DFT results

Formula	Space group	System	lab value	Theory	Remark	Result
MgSnAsP	I2_12_12_1	H_i defect	-	r2SCAN+rVV10 with HSE06 band edges	-	(+/-) defect level above the top of the valence band 1.24 eV; (+/-) defect level below the bottom of the conduction band 0.47 eV
tetragonal calcium dichloride (100) surface	-	Cl termination above Ca	-	r2SCAN+rVV10	-	vertical relaxation of surface chlorine (negative towards the centre of the slab) 0.06 angstrom
TaC	Fm-3m	Co migration by the vacancy mechanism, rock-salt, on Ta's site, paired with a vacancy of Ta	-	r2SCAN meta-GGA	The search reached its limit of time before it had tried every likely hop, so a lower path is likelier than usual; The lowest form has the vacancy as far from the guest as the definition allows, so they may repel, and be kept together only by the definition	3D migration energy barrier Em 4.17 eV; highest saddle-point energy for solute jumps 1.28 eV
cubic K2Sn2O3 (110) surface	-	a half-occupied layer of O termination above O and K2Sn2, from the bulk band edges	-	r2SCAN meta-GGA	-	electron affinity χ 2.23 eV
W3Se4S2	P-6m2	N_Se defect, Wyckoff position 2g (0, 0, 0.4), chemical potential limit giving the lowest defect formation energy	-	r2SCAN+rVV10 with HSE06 band edges	further charges may be stable; The perfect crystal gains by a distortion that a defect or a carrier set off in another calculation, so it is probably unstable at 0 K, and these numbers are for the undistorted form	formation energy with the Fermi level at midgap 1.32 eV
orthorhombic dinickel germanide	-	isolated Ag solute atom	-	r2SCAN meta-GGA	it replaces Ge; with a chemical potential of -0.4 eV for the replaced atom	impurity solution energy relative to its pure element 1.11 eV
ordered GeTe0.5Se0.5 (110) surface	Pmc2_1	Ge2TeSe termination above Ge2TeSe, from the bulk band edges	-	r2SCAN+rVV10	-	electron affinity χ 4.07 eV
CaZrV2O8	I-4m2	N on O's site, site 8i at 0.2 0 0.66, in the growth that favours it most	-	r2SCAN with HSE06 band edges	further charges may be stable	formation energy with the Fermi level at midgap 3.89 eV
Tl2CoBr2F2	C2/m	-	-	r2SCAN+U+rVV10	-	E_exf 21.2 meV/Å^2; E_exfol/atom 74 meV per atom; ionisation energy of the monolayer 5.97 eV
ScInO3	R-3	V_Sc defect	-	r2SCAN with HSE06 band edges	further charges may be stable	(3+/2+) defect level above the top of the valence band 0.64 eV; (3+/2+) defect level below the bottom of the conduction band 4.23 eV; (2+/+) defect level above the top of the valence band 1.19 eV; (2+/+) defect level below the bottom of the conduction band 3.68 eV; (2-/3-) defect level above the top of the valence band 1.98 eV; (2-/3-) defect level below the bottom of the conduction band 2.90 eV
YCuSe2	C2/m	Zr_Y defect	-	DD-RSH-CAM	-	(+/0) defect level above the top of the valence band 1.49 eV; (+/0) defect level below the bottom of the conduction band 0.76 eV; (0/-) defect level above the top of the valence band 2.13 eV; (0/-) defect level below the bottom of the conduction band 0.12 eV
Mg3ZnS4	P-43m	interstitial H, in the growth that favours it most	-	r2SCAN with HSE06 band edges	-	formation energy with the Fermi level at midgap 1.72 eV
potassium hexaiodotellurate(IV)	P2_1/c	Sb_Te defect, in equilibrium with the host's decomposition products	-	r2SCAN+rVV10 with HSE06 band edges	-	formation energy (charge -1, Fermi level at VBM) 1.40 eV
BaSi6ON8	Imm2	Mn_Si defect, 8e Wyckoff site, (x, y, z) = (0.2, 0.34, 0.97)	-	HSE06 hybrid DFT	-	(2-/3-) defect level above the top of the valence band 5.58 eV; (2-/3-) defect level below the bottom of the conduction band 0.04 eV
La2MgZn4Ga3 (100) surface	P-4m2	LaZn2Ga2 termination above LaMgZn2Ga	-	r2SCAN meta-GGA	-	work function Φ 3.85 eV
monoclinic hafnium dioxide	-	Sr_Hf-Ba_Hf	-	PBE0	the host may rearrange around Ba_Hf–Sr_Hf(0)	(0/2-) defect level above the top of the valence band 2.06 eV
VNiP	Pnma	-	-	r2SCAN meta-GGA	-	average volume per atom 11.7 Å^3/atom
ordered Cd0.5Zn0.5Te	Cm	Te_Cd defect, Wyckoff site 2a, x = 0.24, y = 0, z = 0.74	-	r2SCAN+rVV10 with HSE06 band edges	further charges may be stable	(2+/+) defect level above the top of the valence band 0.05 eV; (2+/+) defect level below the bottom of the conduction band 1.78 eV; (+/0) defect level above the top of the valence band 0.42 eV; (+/0) defect level below the bottom of the conduction band 1.42 eV; (0/2-) defect level above the top of the valence band 1.41 eV; (0/2-) defect level below the bottom of the conduction band 0.43 eV
BiGaTeO6	P312	V_Bi defect	-	r2SCAN with HSE06 band edges	-	(2-/3-) defect level above the top of the valence band 0.73 eV; (2-/3-) defect level below the bottom of the conduction band 2.86 eV
La3BeAlS7	P6_3	F_S defect, Wyckoff site 6c, atomic coordinates 0.11, 0.59, 0.28	-	r2SCAN with HSE06 band edges	further charges may be stable	number of unpaired electrons (q = +1) 0.00; number of unpaired electrons (q = 0) 1
rutile (titanium(IV) oxide)	-	Mg_Ti-Al_Ti	-	HSE06 hybrid DFT	sensitive to the host's soft mode; the host may rearrange around Al_Ti–Mg_Ti(+1)	binding energy Eb (positive if bound) for (Al_Ti–Mg_Ti)[+] formed from Al_Ti[+] + Mg_Ti[0] 0.72 eV
CaZrSi2O7	C2	Tm_Ca defect	-	r2SCAN with HSE06 band edges	further charges may be stable	free-to-bound emission linewidth at 300 K (hole capture in charge state 0) 0.75 eV
beta-manganese(II) pyrovanadate (010) surface	-	Mn termination above 2 O, from the bulk band edges	Mn2V2O7 (phase not stated): ionisation energy = 5.5 eV (film, UPS)	r2SCAN+U	-	IP 5.72 eV
rocksalt strontium monoxide	-	Li_i defect, under the most favorable growth conditions for the defect	-	r2SCAN with HSE06 band edges	-	formation energy with the Fermi level at midgap 0.34 eV
strontium dialuminate (100) surface	Pmn2_1	Al termination above 2 O, from the bulk band edges	-	HSE06 hybrid DFT	-	IP 7.94 eV
trisilicon tetranitride	P6_3/m	Li_i migration, β-phase, +1 charge state	-	HSE06 hybrid DFT	-	Em along [0 0 1] 0.03 eV
BaGaSnH	P3m1	Si_Ga defect, in equilibrium with the host's decomposition products	-	r2SCAN with HSE06 band edges	-	formation energy with the Fermi level at midgap 0.60 eV
MgCdZn2Te4	I-42m	Li_Cd defect, under the most favorable growth conditions for the defect	-	r2SCAN+rVV10 with HSE06 band edges	further charges may be stable	formation energy with the Fermi level at midgap 0.05 eV
dibarium magnesium disilicate	P-42_1m	neutral V_O defect, 4e site (0.36, 0.86, 0.75), under O-rich conditions	-	r2SCAN meta-GGA	-	formation energy 5.98 eV
dicopper oxide	Pn-3m	Pd_i migration, cuprite, neutral	-	r2SCAN meta-GGA	-	3D migration energy barrier Em 0.26 eV
scheelite-type lutetium vanadate	I4_1/a	Cr_Lu defect, under the most favorable growth conditions for the defect	-	r2SCAN with HSE06 band edges	-	formation energy with the Fermi level at midgap 1.51 eV
NiCO3	R-3c	(10-14) surface, ending in O over NiCO, from the bulk band edges	-	r2SCAN+U	-	IP 7.45 eV